{"formula": "MoO(CH2CHCHCH2)(ads) → Mo(CH2CHCHCH2)(ads) + O(ads) on the Mo(110) surface", "xc": "harmonic transition-state theory on r²SCAN+rVV10//rev-vdW-DF2", "remark": "the same calculation in rev-vdW-DF2 missed its lab check on barriers; close to its periodic image, so may depend on the cell's size; no saddle was found on the path", "log₁₀ of the forward rate constant kf (s⁻¹) at 200 °C": 5.7, "log₁₀ of the forward rate constant kf (s⁻¹) at 300 °C": 7.2, "log₁₀ of the forward rate constant kf (s⁻¹) at 400 °C": 8.3}
{"formula": "melt-quenched amorphous InGaZnO4 (quench rate 270 K/ps)", "case": "Ga atom (neighbours O at 1.81, 1.82, 1.82 and 1.92 Å; nearest metal Zn at 2.89 Å; 2.36 Å from the defect) at interstitial H (charge +1; as a hydroxyl; nearest metals Ga at 2.4 Å, Zn at 2.6 Å, Ga at 2.6 Å, In at 2.7 Å and In at 2.7 Å)", "xc": "r²SCAN ΔSCF", "remark": "not checked against measurements; a learned potential made the glass; without the cell's charged background, about 0.2 eV higher per unit of positive charge", "Ga 2p XPS binding energy shift vs. the mean over Ga atoms in the defect-free film [eV]": 0.23}
{"formula": "rocksalt-structured Al0.67Sc0.33N with substitutional La at a cation fraction of 16.7%", "case": "unstressed, disorder represented by a single Al24Sc16La8N48 quasirandom cell", "xc": "r²SCAN+rVV10", "remark": "this method missed its lab check", "energy relative to the wurtzite-type (B4) structure [meV per formula unit]": 198.2}
{"formula": "gas-phase ion-pair formation e⁻ + AlCl2(NEtMe) → AlCl2⁻ + NEtMe⁺ (rearranged) + e⁻", "xc": "CCSD(T)//ωB97X-D3(BJ)", "remark": "not checked against measurements", "thermodynamic threshold energy at 0 K [eV]": 6.93}
{"formula": "sinoite (Si2N2O)", "case": "point defect Ti(Si), charge -1, spin 1/2, about C1 symmetry, nucleus: Ti with 1 O at 1.84 Å and 3 N at 1.95 to 1.97 Å, part of the defect and with the most spin", "xc": "HSE06", "remark": "transition-metal guests' couplings missed their lab check; much of the isotropic part may be the PAW potential's error; the orbital term is left out, and may be large", "⁴⁷Ti principal hyperfine coupling constant (smallest in magnitude) [MHz]": 11.3, "⁴⁷Ti principal hyperfine coupling constant (intermediate in magnitude) [MHz]": 28.8, "⁴⁷Ti hyperfine matrix eigenvalue with the largest absolute value [MHz]": 66.5, "core spin-polarisation contribution to the ⁴⁷Ti Fermi contact term [MHz]": 56.8}
{"formula": "outdiffusion of oxygen at the Al3Ti(110) surface with Al termination", "case": "O_sub → O_ads between lowest-energy sites, starting depth ≤ 2.15 Å, weakest-bound of 7 adatoms per cell (10.0 nm⁻²), the rest coadsorbed", "xc": "RPBE on rescaled rev-vdW-DF2 geometries", "remark": "not checked against measurements; the layer reconstructs the surface, and other reconstructions may be lower; metastable, as a structure with another adatom moved lies lower", "overall activation barrier Ea (not ZPE-corrected) [eV]": 0.57}
{"formula": "In-Ga-Zn oxide (amorphous, 1:3:6 metal atomic ratio)", "case": "O atom (neighbours Ga at 1.82 Å (which has 3 O), Ga at 1.85 Å (4 O), In at 2.28 Å (5 O); 3.26 Å from the defect) at an O vacancy (charge +1; the missing O was bonded to 1 Ga and 3 Zn; nearest metals Ga at 1.8 Å, Zn at 1.9 Å, Zn at 2.3 Å, Zn at 2.7 Å and Zn at 3.0 Å)", "xc": "HSE06 on r²SCAN geometries", "remark": "not checked against measurements; a learned potential made the glass; this form is never the stable one in HSE06", "Fermi contact coupling A_iso of ¹⁷O [MHz]": -23.5, "smallest-magnitude ¹⁷O A-tensor principal component [MHz]": -14.6, "principal ¹⁷O HFCC (middle in magnitude) [MHz]": -15.2, "largest-magnitude principal component of the oxygen-17 hyperfine interaction [MHz]": -40.6}
{"formula": "periclase (MgO)", "case": "point defect Sn(Mg), in the q = 0 charge state", "xc": "r2SCAN", "average Bader charge of 6 O atoms 2.3 Å from the defect center [e]": -1.61, "average Bader charge of 9 Mg atoms 3.0 Å from the defect center [e]": 1.67, "average Bader charge of 6 Mg atoms 4.3 Å from the defect center [e]": 1.66}
{"formula": "isolated slab with 7 metal-atom layers built from bulk P21/c ZrO2 in the (010) orientation", "case": "without adsorbed species", "xc": "r²SCAN+rVV10", "remark": "not checked against measurements", "surface stress component parallel to the 5.13 Å lattice vector (positive = tensile) [N/m]": 0.95, "transverse surface stress (90° to the 5.13 Å cell axis, tensile > 0) [N/m]": 4.52, "unsigned shear surface stress along the cell's 5.13 Å side [N/m]": 0.48}
{"formula": "rhombohedral YOF", "sg": "R-3m", "case": "interstitial Ti", "xc": "HSE06", "remark": "a lower state may be missing; less sure for a partly filled d or f shell; the host's gap may be too narrow; this method missed its lab check", "(+1/+2) level relative to the valence band maximum [eV]": 5.13, "(+1/+2) level's depth below the conduction band minimum [eV]": 1.50, "(0/+1) level relative to the valence band maximum [eV]": 5.45, "(0/+1) level's depth below the conduction band minimum [eV]": 1.18}
{"formula": "T-phase (P42/nmc) HfO2 (001) film with 6 layers of metal ions and vacuum on both sides", "case": "NH3 adsorbed on both surfaces at 1 per 25 Å² each, indexed to lattice parameters 3.6, 3.6 and 5.2 Å", "xc": "one-shot HSE06 on r²SCAN+rVV10 orbitals and geometries", "remark": "not checked against measurements", "energy of the parent bulk crystal relative to the bulk monoclinic (P21/c) phase [meV per cation]": 155.5}
{"formula": "the gas-phase reaction [Ga(CF3)3]2 → 2 Ga(CF3)3", "xc": "a collision-limit estimate on PBE0-D3(BJ)", "remark": "not checked against measurements; the dimer is a loose pair", "log10 of the upper-bound first-order rate constant (s⁻¹) in the high-pressure limit at 200 °C": 12.5}
{"formula": "P4mm PbZr0.5Ti0.5O3(001) ferroelectric capacitor with SrO-terminated SrRuO3(001) top and bottom electrodes in short circuit", "case": "17 cation planes thick, ending in (Zr,Ti)O2, ordered alloy, cubic perovskite SrRuO3 strained to fit the film, abrupt single-domain model, at the interface that the polarization points away from", "xc": "r²SCAN+rVV10", "remark": "not checked against measurements", "number of contacts per unit area between film Zr and electrode O atoms [per nm²]": 3.1, "d_min(Zr_film–O_electrode) [Å]": 2.21, "mean contact distance d(Zr_film–O_electrode) [Å]": 2.21, "number of contacts per unit area between film Ti and electrode O atoms [per nm²]": 3.1, "d_min(Ti_film–O_electrode) [Å]": 2.31, "mean contact distance d(Ti_film–O_electrode) [Å]": 2.31}
{"formula": "gaseous Sb(iPr)Cl2⁺", "case": "doublet, cation of: dichloro(isopropyl)antimony", "xc": "ωB97X-D3(BJ)", "center–ligand internuclear distance R(Sb–C) [Å]": 2.360, "center–ligand internuclear distance R(Sb–Cl) [Å]": 2.268, "smallest C–Sb–Cl bond angle [degrees]": 100, "maximum C-Sb-Cl angle [degrees]": 103, "angle Cl-Sb-Cl [degrees]": 100}
{"formula": "Hf0.5Zr0.5O2 (polar orthorhombic, No. 29) doped with Gd and Nb on 12.5% and 12.5% of the cation sites respectively", "case": "zero stress, single Hf12Zr12Gd4Nb4O64 SQS, single domain, axis 1 ∥ long axis, axis 3 ∥ P (fluorite reference)", "xc": "LDA", "remark": "not checked against measurements", "piezoelectric tensor component e33 [C/m2]": -1.98, "piezoelectric tensor component e31 [C/m2]": -1.60, "piezoelectric tensor component e32 [C/m2]": -1.73, "piezoelectric tensor component e15 [C/m2]": -0.21, "piezoelectric tensor component e24 [C/m2]": 0.86}
{"formula": "reaction Ir(EtCp)(cod)(g) → Ir(s) + 39/4 C(s) + 21/4 CH4(g)", "case": "cod: 1,5-cyclooctadiene", "xc": "r²SCAN+rVV10//rev-vdW-DF2", "remark": "this method missed its lab check, putting depositions too far uphill", "reaction energy (electronic) [eV]": -5.97, "reaction free energy at 200 °C with each gas at 1 bar [eV]": -9.03, "reaction free energy at 300 °C with each gas at 1 bar [eV]": -9.59, "reaction free energy at 400 °C with each gas at 1 bar [eV]": -10.14}